Computed values

N in an interstitial site at the commensurate RuAl(110)/3C-SiC(111) interface with Si termination on the SiC side, one solute atom per 1.64 nm², matched at 13:20 surface cells, rotated by 16.1°, SiC strained by 0.8% and -1.3%; DFT (PBEsol) (remark: not checked against measurements; an idealized interface, with no sites tried inside the SiC); segregation energy from an interstitial site in bulk RuAl (negative if bound) (most stable site): -1.25 eV
O at an interstitial site of the Σ5 (310)[001] symmetrical tilt boundary in CsCl-structured RuAl, one solute atom per 0.84 nm²; DFT (r2SCAN) (remark: not checked against measurements); segregation energy from an interstitial site in bulk RuAl (negative if bound) (most stable site): -1.70 eV
F in an interstitial site at the commensurate RuAl(110)/TaN(0001) interface, TaN in the WC-type structure with Ta termination, one solute atom per 1.51 nm², matched at 6:10 surface cells, rotated by 24.7°, TaN strained by 1.6% and -0.5%; DFT (PBEsol) (remark: not checked against measurements; an idealized interface, with no sites tried inside the TaN); segregation energy from an interstitial site in bulk RuAl (negative if bound) (most stable site): -2.06 eV
O in an interstitial site at the commensurate RuAl(110)/TiN(111) interface with N termination on the TiN side, one solute atom per 1.64 nm², matched at 13:21 surface cells, rotated by 11.3°, TiN strained by 1.7% and -1.2%; DFT (r2SCAN) (remark: not checked against measurements; an idealized interface, with no sites tried inside the TiN); segregation energy from an interstitial site in bulk RuAl (negative if bound) (most stable site): -0.61 eV